Calculations on FePt₃Ga (#15) with PBEsol+DMFT yield a calculated band gap of 0.00 eV.

With optB88-vdW, we obtain for MgLi₂SiSe₄ (#121) an elastic Debye temperature of 252.0 K.

Calculations on a (010)-oriented Ti₂VSi₂Ge surface (#65) (12.8 Å film) with hybrid DFT (HSE06) (remark: doubtful: it includes the strain energy of another functional's geometry) yield a surface energy of 1.12 J/m².

Calculations on Y₇LuC₃N (#160) with PET-MAD-S 1.6 (machine-learned potential) yield a shear modulus (Hill average) of 29.08 GPa, a Young's modulus (Hill average) of 74.04 GPa, a highest zone-centre vibration of the computed cell of 489.3 cm⁻¹, an energy of mixing from Y8C3N and Lu8C3N in the R-3m structure of -6.286 meV/atom, a Poisson's ratio (Hill average) of 0.273 and a longitudinal speed of sound in a polycrystal of 4.226 km/s.